Relaxed structures from a DFT study of the reaction HCOOH* → COOH* + H* on Ru(0001) precovered with 4.9 C2H5 per nm²

They can include metastable forms and reference structures, such as a clean host or a free molecule. Learned potentials proposed many of the starting structures, and made any amorphous part.

A slab (C10H25Ru64), relaxed in rev-vdW-DF2 with the first 32 atoms held:
99
Lattice="10.8425 0 0 -5.4212 9.3898 0 0 0 22.5" pbc="T T F"
Ru 0 1.565 6
Ru 2.711 1.565 6
Ru 5.421 1.565 6
Ru 8.132 1.565 6
Ru -1.355 3.912 6
Ru 1.355 3.912 6
Ru 4.066 3.912 6
Ru 6.777 3.912 6
Ru -2.711 6.26 6
Ru 0 6.26 6
Ru 2.711 6.26 6
Ru 5.421 6.26 6
Ru -4.066 8.607 6
Ru -1.355 8.607 6
Ru 1.355 8.607 6
Ru 4.066 8.607 6
Ru 1.355 0.783 8.138
Ru 4.066 0.783 8.138
Ru 6.777 0.783 8.138
Ru 9.487 0.783 8.138
Ru 0 3.13 8.138
Ru 2.711 3.13 8.138
Ru 5.421 3.13 8.138
Ru 8.132 3.13 8.138
Ru -1.355 5.477 8.138
Ru 1.355 5.477 8.138
Ru 4.066 5.477 8.138
Ru 6.777 5.477 8.138
Ru -2.711 7.825 8.138
Ru 0 7.825 8.138
Ru 2.711 7.825 8.138
Ru 5.421 7.825 8.138
Ru 2.698 1.55 10.248
Ru -4.055 8.602 10.246
Ru 4.051 8.594 10.243
Ru 5.438 1.549 10.285
Ru 0.01 1.563 10.265
Ru 8.132 1.554 10.278
Ru -1.347 3.913 10.285
Ru 1.356 3.916 10.275
Ru 4.061 3.904 10.266
Ru 6.795 3.918 10.266
Ru 0.017 6.241 10.274
Ru -2.701 6.27 10.252
Ru 2.703 6.258 10.266
Ru 5.444 6.254 10.264
Ru -1.36 8.605 10.274
Ru 1.376 8.603 10.275
Ru 4.042 0.774 12.326
Ru 9.506 0.775 12.323
Ru 2.672 3.114 12.342
Ru 5.441 3.137 12.299
Ru 8.166 3.125 12.331
Ru 0.007 3.151 12.319
Ru 1.359 5.46 12.325
Ru 4.068 5.475 12.316
Ru 0.035 7.822 12.316
Ru 5.43 7.839 12.321
Ru 1.412 0.805 12.362
Ru 6.794 0.83 12.4
Ru 6.703 5.432 12.362
Ru -1.367 5.494 12.359
Ru -2.655 7.762 12.374
Ru 2.777 7.84 12.387
C 2.557 1.495 14.082
C 5.519 4.817 14.091
C 3.995 8.397 14.092
H 3.621 1.074 14.234
H 2.731 2.634 14.234
H 4.407 5.154 14.182
C -1.788 6.934 14.209
H 5.131 8.086 14.157
H 9.509 0.132 14.276
H 5.401 3.689 14.251
H -1.569 5.799 14.281
H 0.3 7.821 14.327
C 6.752 1.239 14.535
H 7.895 3.153 14.478
H 5.735 1.571 14.797
H -2.712 6.99 14.808
C -0.647 7.652 14.926
H 6.878 0.253 15.005
C 7.774 2.22 15.098
H 8.781 1.788 15.184
H -0.956 8.643 15.286
C 1.795 1.075 15.353
H 0.799 1.543 15.372
C 6.132 5.338 15.402
H 6.11 6.437 15.424
H 3.45 6.711 15.369
C 3.445 7.808 15.405
H -3.763 9.373 15.377
H 7.177 5.019 15.511
H 2.406 8.12 15.576
H -0.271 7.061 15.783
H 7.485 2.602 16.096
H 2.336 1.377 16.269
H 5.572 4.973 16.282
H 4.04 8.134 16.278
